Calculated properties

We ran DFT-HSE06 on monoclinic Cd3Mg2ZnSe5Te [Cm, no. 8] and found that its ΔH_mix relative to Cd3Zn3Se5Te (Cm) and Cd3Mg3Se5Te (Cm) is 9.129 meV/atom.